Computed values

Formula	Space group	Case	Functional	Remark	Total spin magnetic moment of the cell [μ_B]	Maximum local spin moment [μ_B]
monoclinic Sn3Si3N8	C2	point defect Ga(Si) (site 2 of 2), 1-in-6 replacement	DFT (r2SCAN)	-	0.999	0.129
orthorhombic K2PdS2	Immm	point defect Sb(Pd), 1-in-7 replacement	r2SCAN+rVV10	-	1	0.234
ZnAl2O4 spinel	Fd-3m	Cr substituting for Al, 1 in 8	DFT-PBEsol	-	3	2.516
trigonal Hf2Sn2S5Se3	P3m1	neutral point defect V(S) (site 5 of 5), supercell of 48 atoms	rVV10	doubtful: the moment doesn't fit the electron count, so bands are partly filled on this k-mesh	1.149	0.128
rhombohedral La3SeO3	R-3	neutral point defect La(i), supercell of 28 atoms	r2SCAN+D4	doubtful: the moment doesn't fit the electron count, so bands are partly filled on this k-mesh	0.876	0.129
corundum-type In2O3	R-3c	Au substituting for In, 6.25% Au	N12	-	1.999	0.792
Ruddlesden-Popper Ba2ZrO4	-	point defect Ta(Ba), 1-in-10 replacement	r2SCAN+D3(BJ)-ATM	-	3	0.101
Ba2Se3	I41md	As substituting for Se (5-fold site), 1 in 18	r2SCAN+rVV10	-	1	0.321
monoclinic Cd2Mn3O8	C2/m	point defect N(O) (site 1 of 3), 1-in-16 replacement	DFT-PBEsol	not the ground state	17	2.550
Cs2MoCl4I2	I4/mmm	neutral Cs vacancy, 36-atom cell	r2SCAN+rVV10	-	7	1.348
α-quartz GeO2	P3121	Zn substituting for Ge, 1 in 9	DFT (r2SCAN)	-	2	0.468
MgZn2CrN4	Pmn21	Ga substituting for Zn, 1 in 8	r2SCAN+rVV10	-	1	0.637
MgO2	Pa-3	Sb substituting for Mg, 1 in 16	OFR2	-	0.998	0.068
Ca2VO3	Immm	neutral Ca vacancy, 36-atom cell	r2SCAN+D3(BJ)	-	2	2.350
triclinic CaAsSe3	P1	point defect C(As) (site 1 of 2), 1-in-6 replacement	DD-r2SCANH	-	1	0.277
monoclinic ZnBi2F8	C2/m	point defect O(F) (next to 1 Bi and 1 Zn), 1-in-32 replacement	DFT (r2SCAN)	-	1	0.846